First-principles data

With PBEsol, we obtain for a (100) slab of W<sub>2</sub>Ga<sub>5</sub> (P4/mbm, no. 127) (13.6-Å-thick slab) a calculated energy gap of 0.00 eV. Calculations on the (100) surface of HgMg4Te5 (I-4) (20.4 Å film) with PBEsol yield a calculated energy gap of 1.39 eV.